| formula | space group | case | functional | remark | result |
|---|---|---|---|---|---|
| monoclinic HfO2 | P21/c | Si on Hf's site next to Y on Hf's site | DFT-HSE06 | - | net spin moment (charge +2) 3 μB; net spin moment (charge 0) 1 μB; net spin moment (charge -1) 0 μB |
| theta-aluminum(III) oxide | C2/m, #12 | defect pair of an aluminum-site vacancy and silicon replacing aluminum | DFT-HSE06 | - | net spin moment (charge -2) 0 μB |
| gallium monoarsenide | - | defect pair of a hydrogen interstitial defect and zinc replacing gallium | DFT-HSE06 | - | net spin moment (charge 0) 0 μB |
| α-quartz SiO2 | P3221 | C on O's site next to Zr on Si's site | DFT-HSE06 | C_O–Zr_Si(+4) has rearranged away from the named sites; C_O–Zr_Si(+4) may not be converged; the host may rearrange around C_O–Zr_Si(+4); a lower state of C_O–Zr_Si(+4) may be missing | net spin moment (charge +4) 0 μB |
| HfZrO4 | Pc | Al on Zr's site next to Ti on Hf's site, an ordered alloy | DFT-HSE06 | the host may rearrange around Al_Zr–Ti_Hf(+2); another spin is within 0.1 eV | net spin moment (charge +2) 3 μB |
| gallium mononitride | - | defect pair of tin replacing gallium and iron replacing gallium | DFT-HSE06 | - | net spin moment (charge +1) 5 μB; net spin moment (charge 0) 4 μB |
| 4H-carborundum | P6_3mc, #186 | defect pair of a fluorine interstitial defect and sulfur replacing carbon | DFT-HSE06 | - | net spin moment (charge +3) 0 μB; net spin moment (charge +1) 0 μB; net spin moment (charge 0) 1 μB; net spin moment (charge -1) 0 μB |
| germanium | - | defect pair of a hydrogen interstitial defect and a substitutional antimony impurity | DFT-HSE06 | - | net spin moment (charge 0) 0 μB |